Simulation summary

Compound & Space group & System & observed & Theory & Remark & Result \\
\hline
Fe3Co5Pd2 & P3m1 & - & - & PBEsol+SOC & - & D(E) averaged from about 0.4 eV below to about 0.4 eV above E_F 1.231 states/eV per atom; maximum local spin moment 2.708 μB; maximum magnitude of the site-projected orbital moment 0.101 μB \\
SiO2 & - & (10-11) film, about 14 Å thick & - & N12 & - & ionisation energy 6.8 eV \\
Zr2IrP & P21/m & (010) surface, 7.6 Å film & - & r2SCAN meta-GGA & - & D(E) averaged from about 0.2 eV below to about 0.2 eV above E_F 0.660 states/eV per atom \\
Cr2CoGaO6 & R3 & Ge substituting for Co, 1 in 4 & - & N12 & - & calculated E_LUMO − E_HOMO 0.000 eV \\
monoclinic La₅As₃PSb & Cm & - & - & DFT (PBEsol) & - & volumetric mass density 6.120 g/cm³; avg. NN distance r_NN 3.031 Å; lattice parameter a 14.42 Å; lattice parameter b 4.342 Å; c lattice constant 10.69 Å; lattice angle β of the conventional cell 119.6 ° \\
(100)-oriented α-HoSF surface & - & slab thickness = 7.5 Å & - & DFT (PBEsol) & - & ionisation energy 5.9 eV \\
monoclinic TiSnPtS₆ & Cm & ultrathin sheet, 2L & - & HSEsol & - & calculated direct gap E_g,dir 1.685 eV \\
(110)-oriented monoclinic FeCo₂ surface & C2/m & slab thickness = 6.8 Å & - & HSE06 hybrid DFT & - & vacuum work function 4.3 eV \\
cubic CaMgAgGa & F-43m & gold at the silver position (Au_Ag), 1 in every 8 substituted & - & optPBE-vdW & doubtful: it includes the strain energy of another functional's geometry & energy of substitution -0.8 eV \\
monoclinic Si₇Ge₂Sn₅ & Cm & neutral silicon monovacancy (V_Si) (site 1 of 7), calculated in a cell of 42 atoms & - & r2SCAN meta-GGA & - & average displacement of first-nearest-neighbor atoms away from the defect site -0.326 Å; max. displacement of host atoms 0.362 Å \\
(110)-oriented tetragonal V₃PdCu surface & I4mm & slab thickness = 8.5 Å & - & DFT (PBEsol) & - & calculated energy gap 0.0 eV \\
monoclinic Ga₂AlP₃ & Cc & neutral aluminum antisite on the gallium site (Al_Ga) (site 1 of 2), vs. pure elements, 48 atoms/cell & - & WC & doubtful: it includes the strain energy of another functional's geometry & ΔE_f -0.4 eV \\
(100)-oriented tetragonal CeNi₂Si₂ surface & I4/mmm & slab thickness = 4.0 Å & bulk CeNi2Si2 (I4/mmm): band gap 0 eV (a metal, no gap) & HSE06 hybrid DFT & - & calculated energy gap 0.0 eV \\
RbCuCl3 & I4/mmm & neutral O interstitial, 30-atom cell & - & DFT (PBEsol) & doubtful & total magnetization of the cell 0.205 μB; maximum local spin moment 0.057 μB \\
orthorhombic LaYO3 & Pnma & (001) surface, 8.8 Å film & - & HSE06 hybrid DFT & - & ionisation energy 6.0 eV \\
YH2Cl & P6/mmm & (11-20) surface, 11.4 Å film & - & r2SCAN meta-GGA & - & ionisation energy 5.0 eV \\
Fe6PdNi5 & Cmmm & neutral Fe vacancy (next to 4 Fe, 6 Ni and 2 Pd), 36-atom cell, from the pure elements & - & r2SCAN+rVV10 & doubtful: it includes the strain energy of another functional's geometry & ΔE_f 1.9 eV \\
cubic K₂ScRuO₆ & Fm-3m & neutral scandium antisite on the ruthenium site (Sc_Ru), calculated in a cell of 40 atoms & - & HSE06 hybrid DFT & - & D(E) averaged from about 0.4 eV below to about 0.4 eV above E_F 0.387 states/eV per atom \\
cubic RuCuAl & F-43m & - & - & PBEsol+DMFT & - & largest screened d-shell local moment in the paramagnetic phase 0.191 μB; max. instantaneous d moment 1.488 μB \\
tetragonal Zr₄RhGa & I422 & neutral rhodium antisite on the zirconium site (Rh_Zr), vs. pure elements, 24 atoms/cell & - & r2SCAN+D3(BJ) & - & ΔE_f -0.1 eV \\
In4Ga3Sb7 & Imm2 & Al substituting for In (site 1 of 4), 1 in 8 & - & HISS & - & calculated maximum gap around the Fermi energy 0.884 eV; calculated E_LUMO − E_HOMO 0.884 eV \\
hexagonal CsRbNaAs & P6₃mc & - & - & HSE06 hybrid DFT & - & calculated energy gap 0.7 eV \\
monoclinic BaAg₂SiSe₂Te₂ & C2 & chlorine at the selenium position (Cl_Se), 1 in every 8 substituted & - & r2SCAN meta-GGA & doubtful & energy of substitution 0.6 eV \\
hexagonal LaZrNi₄Ga₂ & P-6m2 & lead at the gallium position (Pb_Ga), 1 in every 8 substituted & - & r2SCAN+rVV10 & - & energy of substitution 1.3 eV \\